First-principles data

HSE06@PBE gives an isolated sheet of MoSeTe (uniaxial strain of -1.2% in the sheet plane, transverse to the shortest primitive vector) a calculated bandgap of 1.63 eV.